formula  space group  method  atomic volume [Å^3/atom]
IrCuAl2  Cmme  r2SCAN+D3(BJ)  13.1